bare MgO(100), recoil ejection of Mg from the surface, kick 50° from the outward normal at a random open azimuth to the Mg atom, which has 5 Mg-O bonds to the surface and lies 0.04 Å below the highest atom, 1.41 nm² cell at 0 K, one trajectory after a recoil of 18.21 eV by r²SCAN molecular dynamics -> local magnetic moment in the atomic spheres of the Mg at 6.9 fs 0.00 μ_B, local magnetic moment in the atomic spheres of the Mg at 13.82 fs 0.00 μ_B, local magnetic moment in the atomic spheres of the Mg at 20.59 fs 0.00 μ_B, local magnetic moment in the atomic spheres of the Mg at 28.21 fs 0.07 μ_B, local magnetic moment in the atomic spheres of the Mg at 36.98 fs 0.16 μ_B, local magnetic moment in the atomic spheres of the Mg at 47.12 fs 0.19 μ_B